Simulation summary

According to r2SCAN meta-GGA, Co$_{2}$Si$_{2}$Zr in I4/mmm has a states at the Fermi level of 0.41 per eV per atom.
At the r2SCAN meta-GGA level, CaCoP$_{2}$Ru in I-4m2 shows a states at the Fermi level of 0.37 per eV per atom.
At the r2SCAN meta-GGA level, C$_{3}$Ge$_{3}$Sc$_{2}$W$_{4}$ in C2/c shows a states at the Fermi level of 0.43 per eV per atom.
At the r2SCAN+rVV10 level, Cl$_{2}$Pa$_{2}$Rb$_{3}$S$_{5}$ in I4/mmm shows a states at the Fermi level of 0.93 per eV per atom.
At the r2SCAN meta-GGA level, CaLaS$_{4}$Y$_{2}$ in P2/m shows a states at the Fermi level of 0.41 per eV per atom.
According to r2SCAN meta-GGA, B$_{4}$Mo$_{3}$Ta$_{3}$ in Amm2 has a states at the Fermi level of 0.34 per eV per atom.
At the r2SCAN meta-GGA level, La$_{7}$Pt$_{4}$Rh in Cm shows a states at the Fermi level of 0.71 per eV per atom.
According to r2SCAN+rVV10, ScTe in P-6m2 has a states at the Fermi level of 0.32 per eV per atom.